Calculated properties

beta-gallium sesquioxide [C2/m], complex formed by substitutional Zn on the Ga site and substitutional S on the O site, in its lowest form at each charge | DD-r2SCAN (remark: not checked against measurements) | lowest principal elastic dipole moment at charge +3 and EF = Ev (positive sign: defect expands the lattice) 12.7 eV | second-largest principal value of the elastic dipole tensor Pij at q = +3 with the Fermi level at the valence band edge (positive sign for expansion) 21.9 eV | maximum principal elastic dipole, charge +3, EF − E_VBM = 0 (positive for expansion) 42.0 eV
hexagonal lanthanum sesquioxide [P3̄m1], complex formed by substitutional Zr on the La site and substitutional F on the O site, in its lowest form at each charge | r2SCAN meta-GGA (remark: the supercell may bias an open shell's anisotropy; not checked against measurements) | lowest principal elastic dipole moment at charge +1 and EF = Ev (positive sign: defect expands the lattice) -5.9 eV | second-largest principal value of the elastic dipole tensor Pij at q = +1 with the Fermi level at the valence band edge (positive sign for expansion) -1.8 eV | maximum principal elastic dipole, charge +1, EF − E_VBM = 0 (positive for expansion) 0.0 eV
Al(CH₃)₂Cl* → Al(CH₃)₂* + Cl* on Al/Ni-terminated NiAl(110) with 7.5 preadsorbed CH₃ per nm², 0.94 nm² cell | optB88-vdW//rev-vdW-DF2 (remark: the same calculation in rev-vdW-DF2 missed its lab check on clean surfaces' barriers; an adsorbed state may be short-lived; the layer has a lower arrangement that the search missed; the barrier may be far too high, as the path may not begin at the reactant's lowest pose; the layer rearranges into a higher form than its reference, and a lower one may exist) | forward activation barrier from the adsorbed reactant 0.90 eV
amorphous SiO₂ on an amorphous InGaZnO₄ substrate, Ga atom (bonded to 4 O at 1.83 to 1.90 Å; 2.4 Å from the defect's centre; 6.0 Å into the amorphous InGaZnO4 from the other interface) at an O vacancy with added H (charge +3; 6.3 Å into the amorphous InGaZnO4 from the interface) in a stack | r2SCAN ΔSCF on HSE06 geometries (remark: atoms' shifts narrowly missed their lab check; one small model of the interface; includes a wider rearrangement of the stack; an unsure alignment; atoms move off their sites; the passivant doesn't stay bonded at the defect) | XPS binding-energy shift of Ga 2p from the same atom's defect-free value 0.91 eV
gaseous Cu(OtBu), name: (tert-butoxo)copper | binary-encounter-Bethe (BEB) theory on G0W0 levels//ωB97X-D3(BJ) (remark: not checked against measurements) | Maxwellian EII rate coefficient at kT_e = 2 eV 4.9e-16 m³/s | Maxwellian EII rate coefficient at kT_e = 3 eV 3.7e-15 m³/s | Maxwellian EII rate coefficient at kT_e = 5 eV 2.3e-14 m³/s | Maxwellian EII rate coefficient at kT_e = 10 eV 1.2e-13 m³/s
hafnium(IV) oxide (HfO₂) [Pca2₁], complex formed by substitutional N on the O site and substitutional F on the O site, charge -1, spin 1/2, on the O site with 3 Hf at a mean 2.10 Å and the O site with 4 Hf at a mean 2.18 Å, about C1 symmetry, nucleus: Hf with 7 O at 2.04 to 2.24 Å, 3.37 Å from the atom with the most spin | PBEsol on HSE06 geometries (remark: hardly checked against measurements for such a metal; this charge is never the stable one; the electron may be partly the host's own; the orbital term is left out, and may be large; the isotropic part lacks core polarization) | ¹⁷⁷Hf Fermi contact hyperfine interaction 31.7 MHz | axial part (A∥ − A_iso)/2 of the ¹⁷⁷Hf hyperfine tensor -1.13 MHz
gas-phase ligand-exchange reaction RuH₃Cl + SiH₄ → RuH₄ + SiH₃Cl | PW6B95-D3(BJ)//ωB97X-D3(BJ) (remark: not checked against measurements; a species has a lower, rearranged form; a species is a high-lying singlet, not what would really form) | ΔrH(298 K) -14.7 kJ/mol
V2AlC [P63/mmc], MAX-phase structure, in shear on (0001) along [2-1-10], other stresses relaxed | r2SCAN meta-GGA | normal strain εn across the shear plane at γ = 1.4% 0.0 % | normal strain εn across the shear plane at γ = 3.5% 0.2 % | normal strain εn across the shear plane at γ = 7% 0.6 % | normal strain εn across the shear plane at γ = 10.5% 1.3 % | normal strain εn across the shear plane at γ = 12.2% 1.6 % | normal strain εn across the shear plane at γ = 14% 2.0 %
bare (110)-oriented copper surface, ordered monolayer of the carboxylic acid C11H5F17O2 (R-COOH → RCOO* + ½ H2, R = 1H,1H,2H,2H-perfluorodecyl), 3.19 molecules per nm², 2 per cell | optB88-vdW on rev-vdW-DF2 geometries (remark: not checked against measurements; a thicker slab binds a little more weakly) | ΔE_rxn per molecule (vs uncoated surface + gas, negative if favourable) -2.20 eV
sinoite (disilicon dinitride oxide), complex formed by substitutional C on the N site and substitutional C on the N site, in its lowest form at each charge | DD-r2SCAN (remark: not checked against measurements) | relaxation volume of the defect with charge 0 9.4 Å3
GaN/Si₃N₄ heterostructure formed on the polar surfaces of GaN, Si dangling bond (backed by three N) (charge +1; 4.9 Å into the amorphous Si3N4 from the interface at the N face (000-1) of GaN; nearest its centre are Si at 0.0 Å, N at 1.6 Å and N at 1.6 Å) in a stack | PBEsol on HSE06 geometries (remark: atoms' shifts narrowly missed their lab check; one small model of the interface) | defect-induced initial-state ΔEB(Si 2p) for one atom at a distance of 3.2 Å from the defect center 0.55 eV | defect-induced initial-state ΔEB(N 1s) for one atom at a distance of 3.2 Å from the defect center 0.43 eV | defect-induced initial-state N 1s binding-energy shift for one atom 3.6 Å from the defect center (lower-valued of 2 site types at that distance) 0.40 eV | defect-induced initial-state N 1s binding-energy shift for one atom 3.6 Å from the defect center (higher-valued of 2 site types at that distance) 0.53 eV
bond scission in SiF₂N(CH₃)₂* to give N(CH₃)₂* and SiF₂* on ZrSi₂(021) with Si termination (axis convention c < a < b) | r2SCAN+rVV10//rev-vdW-DF2 (remark: not checked against measurements) | ΔE_rxn (species adsorbed separately) -0.43 eV
α-quartz silicon(IV) oxide [P3₂21], complex formed by substitutional Zr on the Si site and substitutional Ga on the Si site, charge 0, spin 1/2, about C1 symmetry, nucleus: Si with 4 O at 1.61 to 1.63 Å, 3.21 Å from the atom with the most spin | PBEsol on HSE06 geometries (remark: HSE06, which gave the structure, may spread the hole too far) | net spin within the atom's Voronoi cell 0.000 electrons
amorphous In-Ga-Zn oxide (In:Ga:Zn = 1:3:6), O atom (bonded to 1 Ga and 2 Zn at 1.87 to 1.96 Å), defect-free, quenched sample 7 | r2SCAN meta-GGA (remark: such values missed their lab check; a learned potential made the glass) | C_Q (e²qQ/h) of ¹⁷O 4.94 MHz | η (EFG) 0.51
SnF₄(001) facet, reaction Sn(acnac)* + 3 F* → Sn vacancy + SnF3(acnac)(g) (acnac = 4-iminopent-2-en-2-olate) at a top Sn atom (originally bonded to 6 F), 1.65 nm² cell | rev-vdW-DF2//r2SCAN+rVV10 (remark: not checked against measurements) | energy to desorb the etch product 3.50 eV
zinc-blende InP [F-43m], Mg on In's site next to O on P's site, charge 0, atom: O with 1 Mg at 2.09 Å and 3 In at 2.33 Å, part of the defect | HSE06 ΔSCF on r2SCAN geometries (remark: such values missed their lab check; one k-point can split like atoms by about 0.3 eV) | O 1s core-level binding energy shift relative to substitutional O on the P site in charge state +1 -0.20 eV
regular Ga-O bond near the interface of Al₂O₃ on In₀.₅Ga₀.₅As(110), 0.0 Å into the amorphous Al2O3 from interface 1, the upper (110) face of In0.5Ga0.5As against Al2O3, total charge 0, reaction: Ga-O + H2 → Ga-H + H-O | r2SCAN meta-GGA (remark: one path at one site in one model; not checked against measurements) | initial-state energy relative to the isolated neutral site and gas-phase H₂ 0.30 eV | apparent reaction barrier measured from the isolated neutral site and gaseous H₂ 0.91 eV | EFS relative to neutral site + H₂(g) 0.64 eV
Ru(0001), with a full layer of H in fcc hollows, N atom (bonded to 2 C and Al, and to Ru of the surface; one of 2 alike) of intact adsorbed Al(NMe2)3, coverage 0.99 per nm² | r2SCAN ΔSCF on r2SCAN+rVV10 geometries (remark: not checked against measurements; a bond of the surface opens) | core-level N 1s binding-energy shift (relative to N bonded to 2 C and Al in gaseous Al(NMe2)3, after adding the adsorbate-free surface's work function) -0.72 eV | initial-state part of the N 1s shift (relative to N bonded to 2 C and Al in gaseous Al(NMe2)3, after adding the adsorbate-free surface's work function) 1.99 eV | final-state (screening) part of the N 1s shift (relative to N bonded to 2 C and Al in gaseous Al(NMe2)3, after adding the adsorbate-free surface's work function) -2.71 eV
an extra Ta atom in amorphous Al2O3, charge +1, Fermi level at mid-gap, mean over cells' lowest sites | HSE06 on r2SCAN geometries (remark: not checked against measurements; a learned potential made the glass) | solution energy (atomic Ta reference) -4.85 eV
amorphous gallium-zinc oxide (1:5 Ga:Zn), O atom (bonded to 4 Zn; 3.28 Å from the defect) at an O vacancy holding one H (charge +1; as H on metal; the missing O was bonded to 1 Ga and 2 Zn; nearest metals Ga at 1.8 Å, Zn at 1.9 Å, Zn at 2.4 Å, Zn at 3.3 Å and Zn at 3.6 Å) | r2SCAN meta-GGA (remark: such values missed their lab check; a learned potential made the glass) | C_Q (e²qQ/h) of ¹⁷O 2.60 MHz | η (EFG) 0.41
bare (0001)-oriented titanium surface, ordered monolayer of the phosphonic acid C4H11O3P (R-PO(OH)2 → RPO3H* + ½ H2, R = butyl), 4.49 molecules per nm², 1 per cell | r2SCAN+rVV10 on rev-vdW-DF2 geometries (remark: this kind of calculation missed its lab check; r2SCAN+rVV10's magnetism here may be an artefact; such changes were mostly too negative; without spin, though the layer may be magnetic) | ΔΦ -2.48 eV
amorphous In-Ga-Zn oxide (In:Ga:Zn = 2:3:1), O atom (bonded to 2 In and 2 Zn; 3.04 Å from the defect) at an O vacancy (charge +2; the missing O was bonded to 1 In and 2 Ga; nearest metals Ga at 2.3 Å, Ga at 2.4 Å, In at 2.6 Å, Zn at 2.8 Å and Ga at 3.1 Å) | HSE06 on r2SCAN geometries (remark: such values missed their lab check; a learned potential made the glass; includes a lasting rearrangement of the glass) | C_Q (e²qQ/h) of ¹⁷O 1.56 MHz
thermal ALD of MoSi2 on Mo/Si-terminated tetragonal MoSi2(110) from Mo((CH3)3CN)2(N(CH3)2)2, then SiH4, then H2, doses: 10 Pa for 2 s then 100 Pa for 10 s then 100 Pa for 10 s, with 5 s purges | a mean-field microkinetic model on r2SCAN+rVV10//rev-vdW-DF2 (worse than guessing on published processes) (remark: this model missed its lab check; growth from the precursor alone may be false; the model has no sink for the precursor's carbon, so any that stays limits growth; saturation is unsure, as dense layers rebuild the surface; no growth of MoSi2, with solid Si3N4 favoured; that may be false, as this functional puts deposition too far uphill) | net number of Mo atoms deposited per unit area per cycle at 100 °C 0.00 atoms/nm² | net number of Si atoms deposited per unit area per cycle at 100 °C 0.00 atoms/nm² | net number of Mo atoms deposited per unit area per cycle at 200 °C 0.00 atoms/nm² | net number of Si atoms deposited per unit area per cycle at 200 °C 0.0073 atoms/nm² | net number of Mo atoms deposited per unit area per cycle at 300 °C 0.00 atoms/nm² | net number of Si atoms deposited per unit area per cycle at 300 °C 0.00 atoms/nm²
scission of surface-bound COH into surface-bound OH and a carbon adatom on the Hf/N termination of HfN(100) | harmonic transition-state theory on optB88-vdW//rev-vdW-DF2 (remark: the same calculation in rev-vdW-DF2 missed its lab check on barriers) | log10 kf(200 °C) in s⁻¹ 12.7 | log10 kf(300 °C) in s⁻¹ 12.8 | log10 kf(400 °C) in s⁻¹ 12.8 | lg(k_rev/s⁻¹) at 300 °C, site-normalised, unit coverages -5.2
HfF₄(100) facet, ligand transfer F* + BCl3 → Cl* + BFCl2, which hands Cl to a top Hf atom (originally bonded to 6 F; already with 1 Cl in place of as many F), 1.52 nm² cell | RPBE//r2SCAN+rVV10 (remark: r2SCAN+rVV10 missed its lab check on barriers; a more strongly bound state lies off this path; no saddle was found) | effective activation energy Ea,eff (largest uphill climb from any state to a later one, desorption included) 0.88 eV
amorphous gallium-zinc oxide (5:1 Ga:Zn), O atom (bonded to 2 Ga and 1 Zn at 1.86 to 2.01 Å), defect-free, quenched sample 8 | r2SCAN meta-GGA (remark: such values missed their lab check; a learned potential made the glass; the sign means little, as η is near 1) | C_Q (e²qQ/h) of ¹⁷O 4.48 MHz | η (EFG) 0.93
surface reaction CH₃CH(CH₃)OH* → CH₃CH(CH₂)OH* + H* on the (110) face of molybdenum with 1.1 preadsorbed C6H5CH3 per nm², 1.75 nm² cell | rev-vdW-DF2 (remark: this method missed its lab check on clean surfaces' barriers; any barrier to entering the layer is left out) | energy of the activated complex relative to the reactant in the gas phase -0.14 eV
Al₇BN₈ [Cm], substitutional W on the B site, an ordered alloy | r2SCAN with HSE06 band edges | zero-phonon line for electron capture in charge state +2 3.02 eV | reorganization energy for electron capture by the q = +2 defect 0.76 eV | average phonon energy for electron capture in charge state +2 96 meV | S (Huang–Rhys, lower bound) for e⁻ capture at q = +2 7.9 | classical CC-diagram barrier to nonradiative electron trapping by a defect of charge +2 1.69 eV | 300 K emission peak width (FWHM) for capture of a CBM electron by the +2 charge state 0.65 eV
aqueous oxidation of the Si-H bond of SiH₂(SiH₃)-H (a cluster model of silicon) by H₂O₂ with F⁻, 3 further explicit waters, etchant at 1 mol/L, its parts already together, multistep oxidation | ωB97M-V/C-PCM//B3LYP-D4 (remark: this method missed its lab check) | Gibbs energy of activation at 25 °C taken as the largest increase from the reactants or any preceding minimum 126.0 kJ/mol | log₁₀(k_TST/s⁻¹) per bond (25 °C, [preassociated etchant] = 1 M) -9.3
Al diffusion along the coincidence interface of Mo(110) with Ti-terminated TiN(111), matched at 14:13 surface cells, rotated by 0.8°, TiN strained by 0.2% and -2.7% | RPBE (remark: the same calculation in r2SCAN missed its lab check; an idealized interface; may depend on the cell's width) | change in diffusion activation energy from bulk to boundary (direction of lowest activation energy) -0.28 eV | lowest grain-boundary diffusion activation energy relative to bulk, including the segregation energy -0.40 eV
aqueous cleavage of the Al-O bond of Al(OH)2(H2O)-OSi(OH)3 (a cluster model of a silicate of Al) by acetic acid, 3 further explicit waters, etchant at 1 mol/L, a path on which the metal first binds the new group | ωB97M-V/SMD//B3LYP-D4 (remark: this method missed its lab check; includes the metal's uptake of water; the metal may hold too few waters; forms with a further bridge, which can be much lower, were left out) | ΔE_elec of the product complex vs. separated reactants -82.7 kJ/mol
In-Ga-Zn oxide (amorphous, 2:1:2 metal atomic ratio), O atom (bonded to 1 In, 1 Ga and 2 Zn; 3.32 Å from the defect) at an O vacancy holding two H (charge +2; as one H on metal and a hydroxyl; the missing O was bonded to 2 In and 1 Zn; nearest metals In at 1.8 Å, Zn at 2.5 Å, Zn at 2.7 Å, In at 2.8 Å and Zn at 3.2 Å) | r2SCAN meta-GGA (remark: not checked against measurements; a learned potential made the glass; the structure isn't a minimum in HSE06; includes a lasting rearrangement of the glass; without the cell's charged background, about 0.2 eV higher per unit of positive charge; with the core hole its sign may differ) | O 1s XPS binding energy shift (initial-state approximation) referenced to the mean of all O sites in the defect-free film 0.27 eV | O 1s binding energy shift in the initial-state approximation, relative to the same atom without the defect -0.14 eV